Simulation summary

DFT (r2SCAN) gives a F–H defect pair (F_O–Hᵢ) in tetragonal ZrSiO₄ in I4₁/amd, no. 141 (charge -1, C1 symmetry, atom: the defect's H, with 1 Si as neighbours) a harmonic zero-point energy difference (H minus D) of 76 meV.